Calculated properties

compound; symmetry; case; theory; remark; result
trigonal K₂PtC₂; P3̄m1; -2% equibiaxial strain in (0001); PBE; -; "strain energy Es 5.118 meV per atom; mean in-plane stress (negative in compression) -1.221 GPa"
tetragonal LaSc₂S₄I; P4/mmm; [100] axis strained uniaxially by -1%; LDA; -; "strain energy Es 0.441 meV per atom; uniaxial stress σ (positive in tension) -0.475 GPa"
monoclinic YSc₂N₃; C2/m; +1.5% equibiaxial strain in (001); MACE-MPA-0+D3(BJ) (machine-learned potential); -; "strain energy Es 7.443 meV per atom; mean in-plane stress (negative in compression) 6.337 GPa"
trigonal Al₂NP; P3m1; -2% equibiaxial strain in (112̄0); PET-OMAD-S (machine-learned potential); -; "strain energy Es 8.229 meV per atom; mean in-plane stress (negative in compression) -4.502 GPa"
monoclinic KY₂AgO₄; C2/m; (010) in-plane biaxial strain of -2.4%, no out-of-plane cell relaxation; PET-MAD-S 1.6 (machine-learned potential); -; "strain energy Es 12.76 meV per atom; mean in-plane stress (negative in compression) -5.900 GPa"
rhombohedral ordered BiSbS₁.₅Te₁.₅; R3m; +1% equibiaxial strain in (001); SevenNet-0+D3(BJ) (machine-learned potential); -; "strain energy Es 1.051 meV per atom; mean in-plane stress (negative in compression) 0.581 GPa"
orthorhombic BaCoF₄; Cmc2₁; +1% equibiaxial strain in (001); MACE-MPA-0 (machine-learned potential); -; "strain energy Es 0.669 meV per atom; mean in-plane stress (negative in compression) 0.656 GPa"
monoclinic AuFeTe₂; Cm; ε = +4.5% along [100], all other strain components zero; SevenNet-0 (machine-learned potential); doubtful; "strain energy Es 9.885 meV per atom; uniaxial stress σ (positive in tension) 2.463 GPa"
tetragonal Fe₁₂Pt₃Pd; I4/mmm; [001] axis strained uniaxially by -1%; MACE-MPA-0 (machine-learned potential); -; "strain energy Es 0.133 meV per atom; uniaxial stress σ (positive in tension) -0.293 GPa"
orthorhombic Hf₃Ni₂Si₃; Cmcm; +1% equibiaxial strain in (001); MACE-MPA-0 (machine-learned potential); -; "strain energy Es 2.851 meV per atom; mean in-plane stress (negative in compression) 2.945 GPa"
tetragonal LiBGeO₄; I4̄; -2.4% equibiaxial strain in (001); r2SCAN+D3(BJ); -; "strain energy Es 4.921 meV per atom; mean in-plane stress (negative in compression) -3.338 GPa"
monoclinic Na₆SnWO₈; P2; -1.2% equibiaxial strain in (001); PBEsol; -; "strain energy Es 2.092 meV per atom; mean in-plane stress (negative in compression) -2.327 GPa"
Cr3Si-type trimolybdenum silicide; -; [110], [001] shear strain component = +1.5%; PET-OMAD-S (machine-learned potential); -; "strain energy Es 1.161 meV per atom; shear stress σs 1.723 GPa"
trigonal ordered In₀.₅Ga₀.₂₅Al₀.₂₅N; P3m1; +0.8% equibiaxial strain in (0001); GFN1-xTB (tight binding); -; "strain energy Es 0.730 meV per atom; mean in-plane stress (negative in compression) 1.223 GPa"
SrSbP; P4/nmm; +0.8% biaxial strain in the (001) plane; r2SCAN; -; "strain energy Es 1.342 meV per atom; mean in-plane stress (negative in compression) 0.956 GPa"
orthorhombic hafnium silicate (HfSiO₄); Cmmm; [001] axis strained uniaxially by +0.75%; PET-OMat-S (machine-learned potential); -; "strain energy Es 0.654 meV per atom; uniaxial stress σ (positive in tension) 2.626 GPa"